Task: estimate the PET-OMAD-S (machine-learned potential) result for AuZn2Pb (space group P4/mmm).
Answer: V/N 19 Å³/atom

Task: estimate the DFT-LDA result for Cd3MgS2Se2 (space group Cmmm) (uniaxial strain ε = +0.5% along [010]).
Answer: V/N 20 Å³/atom

Task: estimate the SevenNet-0 (machine-learned potential) result for Ta2Nb5 (space group C2/m).
Answer: V/N 18 Å³/atom

Task: estimate the r²SCAN result for NaLiB2C2 (space group P-6m2) (+1% uniaxial strain along [0001]).
Answer: V/N 9 Å³/atom

Task: estimate the r²SCAN result for Hf2Nb2B3 (space group C2/m) (+1% (001) biaxial strain).
Answer: V/N 15 Å³/atom

Task: estimate the PET-OMat-S (machine-learned potential) result for Co5Al6 (space group Immm) (uniaxial strain ε = +0.8% along [100]).
Answer: V/N 13 Å³/atom

Task: estimate the PET-OMat-S (machine-learned potential) result for WFe2Ni (space group P4/mmm) (+1.6% (001) biaxial strain).
Answer: V/N 12 Å³/atom

Q: What does DFT-LDA give for GeC (space group P63/mmc)?
A: The V/N is 16 Å³/atom.

Q: What does r²SCAN give for TaNb3As2P2 (space group Cm)?
A: The V/N is 17 Å³/atom.

Q: What does HSEsol give for ScCr2Ge2 (space group I4/mmm) (-1.5% (001) biaxial strain)?
A: The V/N is 16 Å³/atom.

Q: What does r²SCAN give for Pd3Si4 (space group C2/m) (+1% biaxial strain in the (001) plane)?
A: The V/N is 16 Å³/atom.

Q: What does GGA-PBEsol give for La2Ni4ZnGa3 (space group P-4m2) (uniaxial strain ε = -1.2% along [110])?
A: The V/N is 17 Å³/atom.